DFT results

With vdW-DF3-opt2, we obtain for zincblende GaN a calculated electronic band gap of 1.56 eV. In experiments on it, the band gap is 3.23 eV (zincblende, direct, modulated photoreflectance).
With PBEsol, we obtain for Al6As4NP in Pm, #6 a formation energy from the elements of -0.49 eV/atom.
Calculations on Al3BN6Sc2 in R3, #146 ((0001) in-plane biaxial strain of +1%) with PBEsol yield a hole eff. mass (directional harmonic avg.) of 3.073 m0, an energy relative to the unstrained structure of 1.805 meV per atom and a mean in-plane normal stress in the tension-positive convention of 2.798 GPa.
Calculations on C6H8N2O2 in P21/c (at 6 GPa) with rVV10 yield a lowest optical phonon frequency at Γ (imaginary shown as negative) of 78.34 cm⁻¹.
Calculations on Cr3Pd7 in C2/m, #12 (ferromagnetically ordered) with LDA yield a density of states N(E) averaged over approximately EF ± 0.4 eV of 1.204 states/eV per atom, a spin polarization P close to the Fermi level of 62.31 % and a highest spin moment of any atom of 3.200 μ_B.
With mTASK, we obtain for NaSrHgBi in F-43m a hole eff. mass (directional harmonic avg.) of 0.262 m0.
Calculations on WCo4NiSi9 in R3m with PBEsol yield a formation energy from the elements of -0.49 eV/atom.
With PBEsol, we obtain for CdSc2SnO6 in R3 (+1% uniaxial strain along [0001]) a strong-absorption onset (α = 10 μm⁻¹) of 3.842 eV, a spectral reflectance at 589 nm of 15.59 %, a refractive index n (λ = 589 nm) of 2.305, an Im(ñ) at 589 nm of 0.000, a refractive index n (λ = 193 nm) of 1.987 and an Im(ñ) at 193 nm of 1.388.
Calculations on Li3PSe4 in Pmn2_1, #31 ((010) in-plane biaxial strain of -2.4%) with HSE06 yield a calculated smallest valence-to-conduction band gap at the same k-point of 2.937 eV, an energy relative to the unstrained structure of 3.523 meV per atom and a mean in-plane normal stress in the tension-positive convention of -1.016 GPa.
Calculations on C13H11Br2N2Sb in Cm, #8 (under biaxial strain of +2% in the (001) plane, other dimensions fixed) with DD-r2SCANH yield a calculated electronic band gap of 4.30 eV.
Calculations on Ge3PbS4 in Pmmm, #47 with HSE06 yield a calculated electronic band gap of 0.00 eV.
Calculations on AuCoIn4La12 in P-62m, #189 with r2SCAN yield a density of states N(E) averaged over approximately EF ± 0.4 eV of 1.113 states/eV per atom.
Calculations on In2Ga2AsSb3 in R-3m (on the lattice of In2Ga2PSb3) with PBEsol (remark: doubtful) yield a density of states N(E) averaged over approximately EF ± 0.2 eV of 0.512 states/eV per atom.
Calculations on CsZnP in P-6m2 with PBEsol+D3(BJ) yield a hole eff. mass (directional harmonic avg.) of 0.250 m0.
Calculations on CPb3 in Pmmn, #59 with r2SCAN yield an average volume per atom of 29.0 A^3/atom.
Calculations on FeTe in P6_3/mmc, #194 with MS2 yield a net magnetic moment μ of 1.11 μB/atom.